Calculated properties

compound & case & functional & remark & initial-state Bader charge of C (no core hole) [e] & Bader atomic charge q(C) in the core-hole final state, hole charge counted [e] & core-hole-induced increase in the adsorbate's Bader electron count (overestimates CT) & difference between the highest and lowest initial-state C 1s shifts of like atoms [eV] \\
\hline
α-cristobalite SiO2(101) with 4.9 single silanols per nm² & C atom (in C10H10O3Y; bonded to H, 2 C and Y; C-C 1.41 to 1.42 Å, C-Y 2.61 Å; one of 7 alike) of the adsorbed product of the step O-Y(C5H5)2* + O3 → O-Y(C5H5)(C5H5O3)* (earlier: YCp3 binds at O-H and loses Cp as CpH), coverage 0.61 per nm² & r2SCAN on r2SCAN+rVV10 geometries & the product may have lower forms & -0.18 & -1.28 & 0.09 & 0.31 \\